First-principles data

Calculations on iron on the gallium site in Ga₃In₅As₈ (No. 156) (1 in 6) with r2SCAN meta-GGA yield a theoretical HOMO-LUMO gap of 0.000 eV.
With HSE06 hybrid DFT, we obtain for cobalt on the rhodium site in RhBiF₆ (No. 148) (1 in 4) a theoretical HOMO-LUMO gap of 1.355 eV, a net magnetic moment of the simulation cell (spin only) of 4 Bohr magnetons and a highest spin magnetic moment among all atomic sites of 3.311 Bohr magnetons.
Calculations on a neutral As interstitial in AsS (P212121) (32-atom cell) with HSE06+D3(BJ) yield a theoretical HOMO-LUMO gap of 1.041 eV, a net magnetic moment of the simulation cell (spin only) of 1 Bohr magnetons and a highest spin magnetic moment among all atomic sites of 0.314 Bohr magnetons.
Calculations on Ge substituting for Al in InAlTe3 (Cc) (1 in 6) with DFT (PBEsol) yield a theoretical HOMO-LUMO gap of 0.000 eV.
With DFT (PBEsol), we obtain for Ta substituting for Sn in rock-salt SnSe (Fm-3m) (1 in 16) (remark: doubtful: the moment doesn't fit the electron count, so bands are partly filled on this k-mesh) a theoretical HOMO-LUMO gap of 0.000 eV.
Calculations on a neutral Hg-on-Mn antisite in HgMnO3 (R-3) (40-atom cell) with PBE0 yield a theoretical HOMO-LUMO gap of 1.862 eV, a net magnetic moment of the simulation cell (spin only) of 1 Bohr magnetons and a highest spin magnetic moment among all atomic sites of 2.748 Bohr magnetons.
Calculations on a neutral copper vacancy in CuNa₂As (No. 63) (32-atom cell) with DFT-LDA yield a theoretical HOMO-LUMO gap of 0.000 eV.
Calculations on a neutral strontium vacancy in ZnSrOTe (No. 186) (32-atom cell) with HSE06 hybrid DFT yield a theoretical HOMO-LUMO gap of 0.000 eV.